Calculations on monoclinic ZnCu$_2$GeTe$_2$S$_2$ (space group C2) with r2SCAN+SOC (remark: The undoped crystal's own electrons and holes change the coefficient by 10 μV/K or more up to 10¹⁹ per cm³ at 600 K and up to 10²⁰ at 900 K, and the second set's often at heavier doping and lower temperature too. Those values, of which some even have their sign reversed, hang on the gap, and on giving electrons and holes the same relaxation time. r2SCAN usually makes a gap too narrow. HSE06 gives these bands a gap of 0.93 eV) yield an intrinsic Seebeck coefficient at 300 K with DOS scattering of -534 μV/K, an intrinsic Seebeck coefficient at 600 K with DOS scattering of -275 μV/K and an intrinsic Seebeck coefficient at 900 K with DOS scattering of -197 μV/K. With r2SCAN+SOC, we obtain for tetragonal Sr$_4$SbPO (space group I4mm) an intrinsic Seebeck coefficient at 900 K with DOS scattering of -692 μV/K. Calculations on CaMgSi (space group Pnma) with r2SCAN+SOC (remark: The undoped crystal's own electrons and holes change the coefficient by 10 μV/K or more up to 10¹⁸ per cm³ at 300 K, up to 10¹⁹ at 600 K and up to 10²⁰ at 900 K, and the second set's often at heavier doping and lower temperature too. Those values, of which some even have their sign reversed, hang on the gap, and on giving electrons and holes the same relaxation time. r2SCAN usually makes a gap too narrow. HSE06 gives these bands a gap of 0.29 eV) yield an intrinsic Seebeck coefficient at 300 K with DOS scattering of 242 μV/K, an intrinsic Seebeck coefficient at 600 K with DOS scattering of 124 μV/K and an intrinsic Seebeck coefficient at 900 K with DOS scattering of 81 μV/K. Calculations on Li3CuO3 (space group P42/mnm) with r2SCAN+SOC (remark: The undoped crystal's own electrons and holes change the coefficient by 10 μV/K or more up to 10¹⁸ per cm³ at 900 K, and the second set's often at heavier doping and lower temperature too. Those values hang on the gap, and on giving electrons and holes the same relaxation time. r2SCAN usually makes a gap too narrow. HSE06 gives these bands a gap of 2.91 eV; The holes are so heavy that they may hop rather than move in bands, which the calculation assumes) yield an intrinsic Seebeck coefficient at 900 K with DOS scattering of -857 μV/K.